Simulation summary

hydroxylated α-cristobalite SiO2(101) with 4.9 single silanols per nm², reaction O-Ni(iPr-amd)* + H2S → O-Ni(SH)* + HiPr-amd (co-reactant's ligand exchange; following O-H* + Ni(iPr-amd)2 → O-Ni(iPr-amd)* + HiPr-amd; the grafted Ni is bonded to one O and one OH of the surface; iPr-amd = N,N'-diisopropylacetamidinato), 1.63 nm² cell / transition-state theory on rev-vdW-DF2//r2SCAN+rVV10 (remark: r2SCAN+rVV10 missed its lab check on barriers; a lower path may exist; a spin crossing wasn't calculated; the products lie above the transition state; the reference surface isn't in its lowest form; the reference surface relaxed to a lower form) / log10(k/s⁻¹) from the adsorbed state at 300 °C 5.2 / log10(k/s⁻¹) from the adsorbed state at 400 °C 6.3
β-Si3N4(0001) with 6.0 NH2 and 6.0 NH per nm², reaction N-H* + Al(NMe2)3 → N-Al(NMe2)2* + HNMe2 (first ligand exchange), 1.50 nm² cell / transition-state theory on r2SCAN+rVV10 (remark: this method missed its lab check on barriers; the products lie above the transition state) / log10(k/s⁻¹) from the adsorbed state at 100 °C 5.6 / log10(k/s⁻¹) from the adsorbed state at 200 °C 7.0 / log10(k/s⁻¹) from the adsorbed state at 300 °C 7.9 / log10(k/s⁻¹) from the adsorbed state at 400 °C 8.6